First-principles data

crystal	space group	theory	remark	mixing energy relative to LuAlO3 and LuGaO3 in the R3c structure [meV/atom]
rhombohedral Lu2AlGaO6	R3, #146	PBE	doubtful: it includes the strain energy of another functional's geometry	8.666